DFT results

formula & symmetry & system & functional & remark & result \\
\hline
trigonal InAl2 intermetallic & P-3m1, #164 & Cd replacing Al (CdAl), on 1 of 18 sublattice sites & r2SCAN & - & density of states within about 0.4 eV of the Fermi energy 0.384 states/eV per atom \\
orthorhombic TaW3Nb intermetallic & Fmm2, #42 & - & optB86b-vdW & - & density of states within about 0.4 eV of the Fermi energy 0.594 states/eV per atom \\
Sr2NiPdIn2 & Pmn21 & - & PBEsol & - & density of states within about 0.4 eV of the Fermi energy 0.589 states/eV per atom; energy relative to the composition-weighted average of SrPdIn and SrNiIn in their Pnma forms 1.859 meV/atom \\
monoclinic Ge6Si5C & Pm, #6 & As replacing Ge (AsGe) (site 2 of 6), on 1 of 12 sublattice sites & r2SCAN & - & density of states within about 0.4 eV of the Fermi energy 0.124 states/eV per atom \\
hexagonal La2RuCo3 intermetallic & P6_3/mmc, #194 & - & PBEsol & - & density of states within about 0.4 eV of the Fermi energy 1.360 states/eV per atom; shear modulus (VRH average) 33.40 GPa; E_VRH 92.33 GPa; C11 173.2 GPa; C12 91.39 GPa; C13 113.0 GPa \\
orthorhombic Au3Cu intermetallic & Pmmn, #59 & Hg replacing Au (HgAu) (site 2 of 2), on 1 of 24 sublattice sites & HSE06 & - & density of states within about 0.4 eV of the Fermi energy 0.243 states/eV per atom \\
rhombohedral CaNi4O8 (calcium nickel oxide) & R-3m, #166 & - & MN15-L & - & density of states within about 0.4 eV of the Fermi energy 0.322 states/eV per atom; spin polarisation near the Fermi level -38.90 %; highest spin magnetic moment among all atomic sites 1.859 Bohr magnetons \\
orthorhombic MnCo2NiPt4 intermetallic & Fmm2, #42 & - & r2SCAN & - & density of states within about 0.4 eV of the Fermi energy 0.761 states/eV per atom; spin polarisation near the Fermi level -46.92 %; highest spin magnetic moment among all atomic sites 3.913 Bohr magnetons; energy relative to the composition-weighted average of MnCo2Ni5 and MnCo2Pt5 in their Fmm2 forms -35.81 meV/atom \\
trigonal Sn5Ge2Si5 & P3m1, #156 & Al replacing Si (AlSi) (site 5 of 5), on 1 of 15 sublattice sites & HSE06 & - & density of states within about 0.4 eV of the Fermi energy 0.081 states/eV per atom \\
trigonal CrHfAs2 (chromium hafnium arsenide) & P-3m1, #164 & Zr replacing Hf (ZrHf), on 1 of 8 sublattice sites & r2SCAN & - & density of states within about 0.4 eV of the Fermi energy 0.418 states/eV per atom; net spin magnetization integrated over the cell 0.001 Bohr magnetons; highest spin magnetic moment among all atomic sites 3.175 Bohr magnetons \\
Zr3O & R-3c & S substituting for O, 1 in 8 & MS0 & - & density of states within about 0.4 eV of the Fermi energy 0.573 states/eV per atom \\
monoclinic Au7Al5 intermetallic & C2/m, #12 & Si replacing Al (SiAl) (12-fold site), on 1 of 15 sublattice sites & HSE06 & - & density of states within about 0.4 eV of the Fermi energy 0.211 states/eV per atom \\
CaLa6Te8 & I4/mmm & neutral Te vacancy (5-fold site), 30-atom cell & r2SCAN & - & density of states within about 0.4 eV of the Fermi energy 0.527 states/eV per atom \\
triclinic Ba3Au8Sn3 intermetallic & P-1, #2 & - & r2SCAN & - & density of states within about 0.4 eV of the Fermi energy 0.394 states/eV per atom \\
orthorhombic AgCu7 intermetallic & Cmmm, #65 & - & HISS & - & density of states within about 0.4 eV of the Fermi energy 0.205 states/eV per atom \\
Hf2ZrSeTe5 & P3m1 & - & vdW-DF3-opt1 & - & density of states within about 0.4 eV of the Fermi energy 0.283 states/eV per atom \\
tetragonal CaZrCu2 intermetallic & P4/mmm, #123 & neutral Cu-on-Zr antisite (CuZr), calculated in a cell of 32 atoms & vdW-DF2 & - & density of states within about 0.4 eV of the Fermi energy 0.797 states/eV per atom \\
AlB2-type MgB2 & - & Mo replacing Mg (MoMg), on 1 of 8 sublattice sites & OFR2 & - & density of states within about 0.4 eV of the Fermi energy 0.307 states/eV per atom \\
CaNi2O5 & Cmcm & Cu substituting for Ni, 25% Cu & MS-B86bl & not the ground state & density of states within about 0.4 eV of the Fermi energy 0.296 states/eV per atom; spin polarisation near the Fermi level -12.02 %; highest spin magnetic moment among all atomic sites 1.175 Bohr magnetons \\
hexagonal TiMoS4 (titanium molybdenum sulfide) & P-6m2, #187 & - & LDA & - & density of states within about 0.4 eV of the Fermi energy 0.281 states/eV per atom \\
orthorhombic Sc5Ni2Sn intermetallic & Fmmm, #69 & Pd replacing Ni (PdNi), on 1 of 8 sublattice sites & PBEsol & - & density of states within about 0.4 eV of the Fermi energy 1.150 states/eV per atom \\
tetragonal Ti4MnRh3 intermetallic & P4/mmm, #123 & Ir replacing Rh (IrRh) (next to 1 Mn, 5 Rh and 8 Ti), on 1 of 12 sublattice sites & PBEsol & doubtful: the cells may differ in a second way, such as a distortion that only some of them made, so their differences needn't come from the stated change & density of states within about 0.4 eV of the Fermi energy 0.792 states/eV per atom \\
tetragonal La8Rh5Ag intermetallic & I-4, #82 & - & HSE06 & - & density of states within about 0.4 eV of the Fermi energy 0.467 states/eV per atom \\
monoclinic RhAgTe4 (rhodium silver telluride) & P2/m, #10 & - & HSE06 & - & density of states within about 0.4 eV of the Fermi energy 0.261 states/eV per atom \\